Simulation summary

With DFT (r2SCAN), we obtain for MnCo6Al5 in #65 a K0 of 179 GPa.
Calculations on InAl2N3 in #36 with DFT-PBEsol yield a K0 of 178 GPa.
Calculations on YTa3O9 in #11 with DFT (r2SCAN) yield a K0 of 215 GPa.
With DFT (r2SCAN), we obtain for Sc6Ni2Pd in #71 a K0 of 85 GPa.